Simulation summary

- Ca2NH (Fd-3m): r²SCAN closest Ca–N contact distance 2.40 Å, closest Ca–H contact distance 2.64 Å